Simulation summary

Within HSE06 on r²SCAN geometries, an O atom (bonded to 3 Ga at 1.85 to 1.91 Å) in low-density amorphous InGaZnO4 (5.24 g/cm³) (pristine structure from quench run 1) (remark: such values missed their lab check; a learned potential made the glass) is found to have a nuclear quadrupole coupling constant C_Q of ¹⁷O of 5.24 MHz.